| Formula | System | Method | Remark | Shortest bond from adsorbate Al to surface Mo [Å] |
|---|---|---|---|---|
| AlEt3 adsorbed on bare Mo(110) | intact molecule, surface coverage 0.89 nm^-2 | rev-vdW-DF2 | at best metastable, as a reacted form is lower in r2SCAN+rVV10 | 2.70 |